MgBeSn2As4 (I-4), at 600 K by r²SCAN+rVV10 → size of cubic forces relative to harmonic forces in per cent for classical thermal motion 25, four-phonon scattering as a percentage of all scattering of heat-carrying phonons 17, off-diagonal contribution to lattice thermal conductivity in percent 1
Ba2YAg5S6 (C2/m), at 300 K by r2SCAN → size of cubic forces relative to harmonic forces in per cent for classical thermal motion 25, four-phonon scattering as a percentage of all scattering of heat-carrying phonons 18, off-diagonal contribution to lattice thermal conductivity in percent 30
Y2Cu(SO4)2(TeO3)2 (P-1, No. 2), evaluated at temperature T = 300 K by r2SCAN → size of cubic forces relative to harmonic forces in per cent for classical thermal motion 14, four-phonon scattering as a percentage of all scattering of heat-carrying phonons 16, off-diagonal contribution to lattice thermal conductivity in percent 14
chalcopyrite MgGeP2, evaluated at temperature T = 300 K by r2SCAN → size of cubic forces relative to harmonic forces in per cent for classical thermal motion 17, four-phonon scattering as a percentage of all scattering of heat-carrying phonons 7, off-diagonal contribution to lattice thermal conductivity in percent 1
Zn2InGaO5 (P63/mmc), at 600 K by r2SCAN → size of cubic forces relative to harmonic forces in per cent for classical thermal motion 24, four-phonon scattering as a percentage of all scattering of heat-carrying phonons 12, off-diagonal contribution to lattice thermal conductivity in percent 4
zinc-blende MnSe (F-43m), at 300 K by r2SCAN → size of cubic forces relative to harmonic forces in per cent for classical thermal motion 24, four-phonon scattering as a percentage of all scattering of heat-carrying phonons 30, off-diagonal contribution to lattice thermal conductivity in percent 1
SrZr4N6 (Cmcm), at 600 K by r2SCAN → size of cubic forces relative to harmonic forces in per cent for classical thermal motion 18, four-phonon scattering as a percentage of all scattering of heat-carrying phonons 13, off-diagonal contribution to lattice thermal conductivity in percent 13
Fe3(PO4)2(OH)2 (P2_1/c, No. 14), evaluated at temperature T = 600 K by r²SCAN+U → size of cubic forces relative to harmonic forces in per cent for classical thermal motion 21, four-phonon scattering as a percentage of all scattering of heat-carrying phonons 29, off-diagonal contribution to lattice thermal conductivity in percent 47
LaCrOS2 (Pnma, No. 62), evaluated at temperature T = 600 K by r2SCAN → size of cubic forces relative to harmonic forces in per cent for classical thermal motion 20, four-phonon scattering as a percentage of all scattering of heat-carrying phonons 7, off-diagonal contribution to lattice thermal conductivity in percent 6
RbGdS2 (R-3m), at 300 K by r²SCAN+rVV10 → size of cubic forces relative to harmonic forces in per cent for classical thermal motion 20, four-phonon scattering as a percentage of all scattering of heat-carrying phonons 10, off-diagonal contribution to lattice thermal conductivity in percent 2
TmBi2O4Cl (P4/mmm, No. 123), evaluated at temperature T = 600 K by r2SCAN → size of cubic forces relative to harmonic forces in per cent for classical thermal motion 21, four-phonon scattering as a percentage of all scattering of heat-carrying phonons 12, off-diagonal contribution to lattice thermal conductivity in percent 11
MgGeTeO6 (P-31c, No. 163), evaluated at temperature T = 600 K by r2SCAN → size of cubic forces relative to harmonic forces in per cent for classical thermal motion 16, four-phonon scattering as a percentage of all scattering of heat-carrying phonons 7, off-diagonal contribution to lattice thermal conductivity in percent 10
NaErCl4 (P2/c, No. 13), evaluated at temperature T = 300 K by r²SCAN+rVV10 → size of cubic forces relative to harmonic forces in per cent for classical thermal motion 26, four-phonon scattering as a percentage of all scattering of heat-carrying phonons 18, off-diagonal contribution to lattice thermal conductivity in percent 19
AgScZrSe4 (Imma, No. 74), evaluated at temperature T = 300 K by r²SCAN+rVV10 → size of cubic forces relative to harmonic forces in per cent for classical thermal motion 22, four-phonon scattering as a percentage of all scattering of heat-carrying phonons 11, off-diagonal contribution to lattice thermal conductivity in percent 12
Zn2TaN3 (Cmc2_1, No. 36), evaluated at temperature T = 300 K by r2SCAN → size of cubic forces relative to harmonic forces in per cent for classical thermal motion 16, four-phonon scattering as a percentage of all scattering of heat-carrying phonons 7, off-diagonal contribution to lattice thermal conductivity in percent 1
inverse Heusler Fe2CoGe, evaluated at temperature T = 600 K by r2SCAN → size of cubic forces relative to harmonic forces in per cent for classical thermal motion 23, four-phonon scattering as a percentage of all scattering of heat-carrying phonons 16, off-diagonal contribution to lattice thermal conductivity in percent 5
MgCoCr4O8 (I-4m2, No. 119), evaluated at temperature T = 600 K by r²SCAN+U → size of cubic forces relative to harmonic forces in per cent for classical thermal motion 21, four-phonon scattering as a percentage of all scattering of heat-carrying phonons 7, off-diagonal contribution to lattice thermal conductivity in percent 2
CuRu2(P2O7)2 (P-1, No. 2), evaluated at temperature T = 600 K by r2SCAN → size of cubic forces relative to harmonic forces in per cent for classical thermal motion 19, four-phonon scattering as a percentage of all scattering of heat-carrying phonons 34, off-diagonal contribution to lattice thermal conductivity in percent 28
SrNb2O6 (P21/c), at 600 K by r2SCAN → size of cubic forces relative to harmonic forces in per cent for classical thermal motion 20, four-phonon scattering as a percentage of all scattering of heat-carrying phonons 8, off-diagonal contribution to lattice thermal conductivity in percent 34
β-FeSi2, evaluated at temperature T = 300 K by r2SCAN → size of cubic forces relative to harmonic forces in per cent for classical thermal motion 12, four-phonon scattering as a percentage of all scattering of heat-carrying phonons 3, off-diagonal contribution to lattice thermal conductivity in percent 3
La3CuSiS7 (P6_3, No. 173), evaluated at temperature T = 300 K by r2SCAN → size of cubic forces relative to harmonic forces in per cent for classical thermal motion 17, four-phonon scattering as a percentage of all scattering of heat-carrying phonons 4, off-diagonal contribution to lattice thermal conductivity in percent 6
Sr2PdSn2O8 (C2/m, No. 12), evaluated at temperature T = 600 K by r2SCAN → size of cubic forces relative to harmonic forces in per cent for classical thermal motion 21, four-phonon scattering as a percentage of all scattering of heat-carrying phonons 7, off-diagonal contribution to lattice thermal conductivity in percent 7
GeP2S6 (R3), at 600 K by r²SCAN+rVV10 → size of cubic forces relative to harmonic forces in per cent for classical thermal motion 22, four-phonon scattering as a percentage of all scattering of heat-carrying phonons 9, off-diagonal contribution to lattice thermal conductivity in percent 5
Ca3Al2N4 (Pnna, No. 52), evaluated at temperature T = 300 K by r2SCAN → size of cubic forces relative to harmonic forces in per cent for classical thermal motion 14, four-phonon scattering as a percentage of all scattering of heat-carrying phonons 6, off-diagonal contribution to lattice thermal conductivity in percent 18
BeGeAsP (I212121), at 300 K by r2SCAN → size of cubic forces relative to harmonic forces in per cent for classical thermal motion 15, four-phonon scattering as a percentage of all scattering of heat-carrying phonons 5, off-diagonal contribution to lattice thermal conductivity in percent 0.00
MnTa2S6 (C2/m, No. 12), evaluated at temperature T = 600 K by r²SCAN+rVV10 → size of cubic forces relative to harmonic forces in per cent for classical thermal motion 20, four-phonon scattering as a percentage of all scattering of heat-carrying phonons 7, off-diagonal contribution to lattice thermal conductivity in percent 2
Ca2Ta2O7 (C2/m, No. 12), evaluated at temperature T = 300 K by r2SCAN → size of cubic forces relative to harmonic forces in per cent for classical thermal motion 15, four-phonon scattering as a percentage of all scattering of heat-carrying phonons 11, off-diagonal contribution to lattice thermal conductivity in percent 6
sillenite-type Bi12VO20, evaluated at temperature T = 300 K by r²SCAN+U → size of cubic forces relative to harmonic forces in per cent for classical thermal motion 17, four-phonon scattering as a percentage of all scattering of heat-carrying phonons 15, off-diagonal contribution to lattice thermal conductivity in percent 44
Bi2O2(SeO4) (Ccce, No. 68), evaluated at temperature T = 300 K by r2SCAN → size of cubic forces relative to harmonic forces in per cent for classical thermal motion 15, four-phonon scattering as a percentage of all scattering of heat-carrying phonons 17, off-diagonal contribution to lattice thermal conductivity in percent 28
Ni3P2Se8 (P-3m1, No. 164), evaluated at temperature T = 600 K by r²SCAN+rVV10 → size of cubic forces relative to harmonic forces in per cent for classical thermal motion 28, four-phonon scattering as a percentage of all scattering of heat-carrying phonons 11, off-diagonal contribution to lattice thermal conductivity in percent 13
Mn2GeSe4 (Pnma), at 600 K by r2SCAN → size of cubic forces relative to harmonic forces in per cent for classical thermal motion 28, four-phonon scattering as a percentage of all scattering of heat-carrying phonons 14, off-diagonal contribution to lattice thermal conductivity in percent 33
MgS (R3m, No. 160), evaluated at temperature T = 600 K by r2SCAN → size of cubic forces relative to harmonic forces in per cent for classical thermal motion 29, four-phonon scattering as a percentage of all scattering of heat-carrying phonons 23, off-diagonal contribution to lattice thermal conductivity in percent 4